the La2Ir3Ga(0001) surface in R-3m was studied in r2SCAN meta-GGA, where its WF equals 2.64 eV. Within r2SCAN meta-GGA, the LiBaRh4(11-20) surface in P-6m2 is found to have a WF of 2.77 eV. Within r2SCAN meta-GGA, the (010) surface of Pr2FeCoSi6 in Cm (no spin) is found to have a WF of 3.97 eV. the CaCuP(0001) surface in P6_3/mmc was studied in r2SCAN+rVV10, where its WF equals 2.23 eV. the RePt(011) surface in Pmma was studied in DFT (PBE), where its WF equals 5.20 eV. the Ca6GaBiO2(110) surface in Fm-3m was studied in r2SCAN meta-GGA, where its WF equals 2.14 eV. Within r2SCAN meta-GGA, the BaNiGe(100) surface in Pnma (no spin) is found to have a WF of 3.34 eV. the Au3P2(10-11) surface in R-3m was studied in r2SCAN meta-GGA, where its WF equals 5.26 eV. Within r2SCAN+rVV10, the NiSe2(100) surface in Fd-3m (no spin) is found to have a WF of 4.99 eV. The (110) surface of MgPd2In in Fm-3m was studied in r2SCAN meta-GGA, where its WF equals 4.35 eV. the CsHf3SnSb4(0001) surface in P6/mmm was studied in r2SCAN+rVV10, where its WF equals 3.40 eV. the ThPS(001) surface in P4/nmm was studied in r2SCAN meta-GGA, where its WF equals 3.78 eV. the LuSi(010) surface in Pnma was studied in DFT (PBE), where its WF equals 3.54 eV. Within DFT (PBE), the HfRe(110) surface in Pm-3m is found to have a WF of 4.50 eV. The (111) surface of TiPt in Cmcm was studied in DFT (PBE), where its WF equals 4.28 eV. Within r2SCAN meta-GGA, the ScCu2TlP2(0001) surface in P-3m1 is found to have a WF of 3.69 eV. the LaRuSi(001) surface in P4/nmm was studied in r2SCAN meta-GGA, where its WF equals 2.32 eV. the YCu2(011) surface in Imma was studied in r2SCAN+rVV10, where its WF equals 3.10 eV. Within r2SCAN meta-GGA, the TiAs(10-12) surface in P6_3/mmc is found to have a WF of 3.59 eV. Within r2SCAN meta-GGA, the Pd2ZrGa(110) surface in Fm-3m is found to have a WF of 3.95 eV. Within DFT (PBE), the 1T-LiTiS2(01-11) surface in P-3m1 is found to have a WF of 3.77 eV. the ReRh(101) surface in Pmma was studied in r2SCAN meta-GGA, where its WF equals 4.72 eV. Within r2SCAN+rVV10, the (010) surface of Yb3SiO in Pnma is found to have a WF of 2.83 eV. Within r2SCAN meta-GGA, the marcasite-type NiSb2(010) surface (no spin) is found to have a WF of 4.63 eV. The (110) surface of Sr3Ir4Sn4 in I-43m (another cut) was studied in DFT (PBE), where its WF equals 2.69 eV. the B2 AuCd(110) surface in Pm-3m was studied in r2SCAN meta-GGA, where its WF equals 4.53 eV. The (10-10) surface of Nb3Os2CuSn3 in P-62m was studied in r2SCAN meta-GGA, where its WF equals 4.08 eV. Within r2SCAN+rVV10, the LaRhSb(010) surface in Pnma is found to have a WF of 3.52 eV. The (10-14) surface of BaAcTe2 in R-3m was studied in r2SCAN meta-GGA, where its WF equals 2.27 eV. Within r2SCAN meta-GGA, the LaScSi(001) surface in I4/mmm is found to have a WF of 2.28 eV. Within DFT (PBE), the BaMo4P4(100) surface in Cmmm is found to have a WF of 1.29 eV. Within r2SCAN meta-GGA, the (001) surface of BaScPd2 in P4/nmm is found to have a WF of 2.66 eV.